Calculated properties

* gaseous Ti(NMe2)3(SMe), name: tris(dimethylamido)(methanethiolato)titanium: ωB97M-V//ωB97X-D3(BJ) proportion of S 3p character in the vertically ionised molecular orbital 66 %, proportion of N 2p character in the vertically ionised molecular orbital 20 %, proportion of H 1s character in the vertically ionised molecular orbital 8 %, root-mean-square radius of the orbital emptied on vertical ionisation 2.2 Å